First-principles data

crystal & symmetry & case & functional & result \\
\hline
ScSi2TaO8 & I-4, no. 82 & neutral missing oxygen atom (site 2 of 2), supercell of 24 atoms & r2SCAN & maximum host-atom displacement 0.224 angstrom \\
Rh2AgSn2 & P4/mbm & - & r2SCAN & atomic volume 18 Å³ per atom \\